DFT results

Q: What does r²SCAN shifted to the HSE06 gap give for CuGa3P2Se2 (P-4m2)?
A: The computed absorption onset energy minus bandgap is 0.09 eV, the photon energy hν at the 10 per micron onset of direct absorption is 2.75 eV, the optical absorption coefficient for vertical transitions at a wavelength of 589 nm is 3.3 per μm and the photovoltaic efficiency limit of a 0.5 μm film from direct optical transitions is 26.9 %.

Q: What does DFT-r2SCAN give for BaPdAgSn2 intermetallic (P4/nmm) (remark: metallic, and in good metals electrons carry most of the heat)?
A: The B/G is 2.63, the speed of longitudinal sound waves is 3.59 km/s, the transverse speed of sound is 1.80 km/s, the average speed of sound is 2.02 km/s, the θD is 205 K and the lower limit of lattice thermal conductivity is 0.46 W m⁻¹ K⁻¹.

Q: What does r²SCAN+rVV10 give for SrYAuSe3 (strontium yttrium gold selenide) (P21/m)?
A: The computed min. direct gap is 0.40 eV and the computed band gap including spin-orbit coupling is 0.36 eV.

Q: What does DFT-r2SCAN give for BiIrO4 (bismuth iridium oxide) (P21/c)?
A: The bismuth 6s occupation number per atom is 1.7, the EF-referenced center of mass of the occupied Bi 6s partial DOS is -9.13 eV, the bismuth 6p occupation number per atom is 1.2, the EF-referenced center of mass of the occupied Bi 6p partial DOS is -4.99 eV, the iridium 5d occupation number per atom is 6.5 and the EF-referenced center of mass of the occupied Ir 5d partial DOS is -4.15 eV.

Q: What does DFT-r2SCAN give for MnAg3Au6 intermetallic (P-1)?
A: The magnetic moment per atom is 0.00 Bohr magnetons per atom.

Q: What does DFT-r2SCAN give for La5Sn2Bi (I4/mcm)?
A: The stiffness coefficient c11 is 84.1 GPa, the stiffness coefficient c12 is 22.7 GPa, the stiffness coefficient c13 is 30.2 GPa, the stiffness coefficient c33 is 58.0 GPa, the stiffness coefficient c44 is 27.5 GPa and the stiffness coefficient c66 is 25.4 GPa.

Task: estimate the DFT-r2SCAN result for Mg8Rh2Ir intermetallic (C2/m).
Answer: plasma energy 4.52 eV, vF,rms 6.66 ×10⁵ m/s, ρ0 × λ 16.7 ×10⁻¹⁶ Ω m², smallest intraband plasma frequency 4.06 eV, maximum plasma frequency 5.12 eV and ρλ along the most favorable axis 12.9 ×10⁻¹⁶ Ω m²

Task: estimate the DFT-r2SCAN result for PaTcPO (P4/nmm).
Answer: ΔHf -2.03 eV/atom

Q: What does DFT-r2SCAN give for Pr6N3S4Cl (Pnma)?
A: The conduction-band density-of-states effective mass is 1.5 m0, the 300 K effective density of conduction-band states NC is 4.6e+19 cm⁻³, the energy offset of the second conduction band from the first is 0.00 eV, the hole eff. mass is 6.5 m0, the valence band DOS mass is 8.4 m0 and the valence band effective density of states Nv at room temperature is 6.1e+20 cm⁻³.

Task: estimate the DFT-r2SCAN result for Rb2Rh(IO3)6 (R-3).
Answer: magnetic moment per atom 0.00 Bohr magnetons per atom

Q: What does DFT-r2SCAN give for recoil-free γ-ray resonance absorption by antimony-121 in Sr2Pd3AgSb4 (strontium palladium silver antimonide) (P-4m2)?
A: The site-averaged isomer shift δIS (rel. to InSb) is 0.14 mm/s.

Task: estimate the DFT-r2SCAN result for Sc3Ni4Zn2 (C2/m) (remark: metallic, and in good metals electrons carry most of the heat).
Answer: B/G 3.11, speed of longitudinal sound waves 5.15 km/s, transverse speed of sound 2.44 km/s, average speed of sound 2.75 km/s, θD 330 K and lower limit of lattice thermal conductivity 0.91 W m⁻¹ K⁻¹